DFT results

Hf2Si [I4/mcm], jump of one host Hf atom into a neighboring Hf vacancy, 3.11 Å jump with fractional vector 0.19, -0.19, -0.5 by RPBE (remark: not checked against measurements) -> migration energy Em 1.73 eV
the aqueous cleavage of the Si-O bond of Si(OSiH3)2F-OSiH3 (a cluster model of SiO2) by OH⁻ with N(CH3)4⁺, 3 further explicit waters, etchant at 1 mol/L, its parts already together, associative path by ωB97M-V/SMD//B3LYP-D4 (remark: this method missed its lab check) -> gas-phase electronic energy term in the Gibbs free energy barrier ΔG‡ at 25 °C 43.4 kJ mol⁻¹, contribution of implicit solvation to the free energy of activation at 25 °C 7.1 kJ mol⁻¹, ΔZPVE term in ΔG‡ (25 °C) -4.0 kJ mol⁻¹, thermal enthalpy term ΔH‡_therm of the Gibbs energy of activation at 25 °C -1.2 kJ mol⁻¹, contribution of the entropy of activation to ΔG‡ at 25 °C (−TΔS‡) 1.2 kJ mol⁻¹
CH3NH2 adsorbed on Si-terminated t-MoSi2(112) by RPBE//rev-vdW-DF2 (remark: the same calculation in rev-vdW-DF2 missed its lab check) -> adsorbate binding energy (negative = attractive) -0.73 eV, formation energy taking CH4(g), NH3(g) and H2(g) as reference states 0.43 eV
regular zinc-oxygen bond near the interface of amorphous HfO2 on amorphous InGaZn4O7, 1.9 Å into the amorphous InGaZn4O7 from interface 2, total charge 0, reaction: among the atoms of Zn-O + HF, a step that breaks Zn-O, Zn-F, O-Hf, Hf-O and O-H and forms Zn-F, O-Hf, O-H and Hf-O by HISS (remark: one path at one site in one model; may include a change elsewhere in the stack; not checked against measurements) -> IS energy referenced to the separated reactants, neutral site and gas-phase HF -1.16 eV, EFS relative to neutral site + HF(g) -0.75 eV